Task: estimate the ωB97M-V//r2SCAN+rVV10 result for the reaction RuCp2 → Ru(C5H5)* + C5H5* (RuCp2 = bis(cyclopentadienyl)ruthenium) on clean a-HfO2 surface (1.19 nm² supercell) (remark: not checked against measurements; one patch of a glass that a learned potential made).
Answer: energy of the adsorbed products relative to the separated reactants -0.92 eV